Simulation summary

Si5GeC4 in Imm2
functional: r2SCAN
average distance between Si and its 2 nearest neighbours: 1.917 Å